{"compound": "underdense amorphous InGaZnO4 of density 4.75 g/cm³", "system": "Zn atom (bonded to 4 O; 3.02 Å from the defect) at an O vacancy (charge 0; the missing O was bonded to 1 In and 3 Zn; nearest metals Zn at 1.6 Å, In at 1.6 Å, Zn at 2.3 Å, Zn at 3.0 Å and Zn at 3.1 Å)", "method": "LAK on r²SCAN geometries", "remark": "such values missed their lab check; a learned potential made the glass; includes a lasting rearrangement of the glass", "⁶⁷Zn NQCC (C_Q) [MHz]": -27.2}
{"compound": "amorphous In-Ga-Zn-O (In:Ga:Zn = 1:1:4)", "system": "Zn atom (bonded to 4 O; 3.89 Å from the defect) at an O vacancy holding one H (charge -1; as H on metal; the missing O was bonded to 4 Zn; nearest metals Zn at 1.1 Å, Zn at 1.6 Å, Zn at 2.2 Å, Zn at 3.2 Å and Zn at 3.3 Å)", "method": "HSE06 on r²SCAN geometries", "remark": "such values missed their lab check; a learned potential made the glass; metals trap two of the electrons, and in HSE06 such forms are almost never as stable as charge +1; includes a lasting rearrangement of the glass", "⁶⁷Zn NQCC (C_Q) [MHz]": 35.1}
{"compound": "a-InZnO (In:Zn = 1:3)", "system": "Zn atom (bonded to 4 O; 3.80 Å from the defect) at interstitial H (charge +1; as a hydroxyl; nearest metals Zn at 2.1 Å, Zn at 2.4 Å, In at 2.6 Å, In at 2.7 Å and Zn at 2.7 Å)", "method": "DFT (r2SCAN)", "remark": "such values missed their lab check; a learned potential made the glass; includes a lasting rearrangement of the glass; the sign means little, as η is near 1", "⁶⁷Zn NQCC (C_Q) [MHz]": -16.7, "electric field gradient asymmetry parameter": 0.97}